First-principles data

HSEsol predicts that tetragonal AlInSb2 (aluminum indium antimonide) in No. 115 (remark: doubtful: it includes the strain energy of another functional's geometry) has an E_mix (ref. AlSb and InSb, both F-43m) of 5.042 meV/atom.